Calculated properties

crystal; symmetry; theory; shortest distance from Ta to its first shell of neighbours [Å]; longest distance from Ta to its first shell of neighbours [Å]
Ta3VO10; Pm; DFT-LDA; 1.847; 2.213
HfTa2Mo3C6; Pm; GGA-PBEsol; 2.162; 2.240
TaNbO5; P21/m; GGA-PBEsol; 1.874; 2.194
TaVO5; C2/m; GGA-PBE; 1.829; 2.167
Ta3VN4O4; Cm; r²SCAN; 1.871; 2.285
TaNbV2O10; Pm; GGA-PBE; 1.836; 2.245
M′-neodymium orthotantalate; -; GGA-PBEsol; 1.884; 2.166
Ta6O13; C2/m; GGA-PBE; 1.812; 2.174